DFT results

## LiAsCr$_4$O$_8$ [Imm2]
GGA-PBE results
theoretical E$_{gap}$: 0.88 eV